Computed values

| Crystal | Case | Theory | Remark | Defect level (+2/+1) above EV of 4H-SiC [eV] |
|---|---|---|---|---|
| 2 H at a regular C–C bond near the interface of SiO2 on polar-faced 4H-SiC [model 4] | 1.1 Å inside 4H-SiC from interface 1, SiO2/4H-SiC on the (0001) Si face | HISS | one site in one model; a metastable level in HSE06; the passivant doesn't stay bonded at the defect; its depth differs with its charge; the same calculation in HSE06 missed its lab check | 1.25 |